Computed values

Formula & Case & Method & Calculated band gap [eV] \\
\hline
ordered InTe$_{0.25}$S$_{0.25}$Se$_{0.5}$ & nanosheet & PBE & 1.35 \\